amorphous Al$_2$O$_3$/bixbyite In$_2$O$_3$(001) heterostructure containing a near-interface Cu_In center with extra H, 3.7 Å into the bixbyite In2O3 from interface 1 / HISS (remark: one site in one model; the same calculation in HSE06 missed its lab check) / +1/0 transition level above the VBM of bixbyite In$_2$O$_3$ 1.19 eV